Crystal; Space group; Case; Functional; Nearest-neighbor P-Sn distance (charge state -1) [Å]
alpha-SnO; No. 129; P interstitial; HSE06; 2.31